{"formula": "monoclinic CdMg2Ag2Te4", "sg": "C2/m, no. 12", "xc": "r²SCAN+rVV10", "energy of formation [eV/atom]": -0.5}
{"formula": "orthorhombic Al3Ge", "sg": "Cmcm, no. 63", "xc": "DFT-r2SCAN", "energy of formation [eV/atom]": 0.0}
{"formula": "Cd2InAlSb2Te2", "sg": "C2", "xc": "r²SCAN+rVV10", "energy of formation [eV/atom]": -0.3}
{"formula": "tetragonal SnCu3", "sg": "I4/mmm, no. 139", "xc": "DFT-r2SCAN", "energy of formation [eV/atom]": 0.1, "measured": "SnCu3 (orthorhombic Cu3Ti type, Pmmn): formation enthalpy -32.8 kJ/mol"}
{"formula": "tetragonal Al2CuCo4Nb5Ge3", "sg": "I-4m2, no. 119", "xc": "DFT-r2SCAN", "energy of formation [eV/atom]": -0.4}
{"formula": "trigonal Zr3B3N", "sg": "P-3m1, no. 164", "xc": "DFT-r2SCAN", "energy of formation [eV/atom]": -1.2}
{"formula": "Na6CuIn7Se14", "sg": "R3", "xc": "DFT-r2SCAN", "energy of formation [eV/atom]": -0.9}
{"formula": "La4Ir6O19", "sg": "I23", "xc": "DFT-PBEsol", "energy of formation [eV/atom]": -1.8}
{"formula": "rhombohedral MgBiSiF9", "sg": "R3c, no. 161", "xc": "rev-vdW-DF2", "energy of formation [eV/atom]": -3.1}
{"formula": "tetragonal GeF4 (germanium tetrafluoride)", "sg": "I4/mmm, no. 139", "xc": "optB86b-vdW", "energy of formation [eV/atom]": -2.4}
{"formula": "TaSiP", "sg": "P4/nmm", "xc": "DFT-r2SCAN", "energy of formation [eV/atom]": -0.7}
{"formula": "cubic ReV", "sg": "Pm-3m, no. 221", "xc": "DFT-r2SCAN", "energy of formation [eV/atom]": -0.4}
{"formula": "orthorhombic W2Na3O7", "sg": "Cmc21, no. 36", "xc": "DFT-PBEsol", "energy of formation [eV/atom]": -2.1}
{"formula": "hexagonal GaBiY2O5", "sg": "P-6m2, no. 187", "xc": "DFT-r2SCAN", "energy of formation [eV/atom]": -2.8}
{"formula": "rhombohedral Hf4CN3", "sg": "R-3m, no. 166", "xc": "DFT-r2SCAN", "energy of formation [eV/atom]": -1.7}
{"formula": "monoclinic SiP6SeCl2", "sg": "P21/c, no. 14", "xc": "r²SCAN+rVV10", "energy of formation [eV/atom]": -0.4}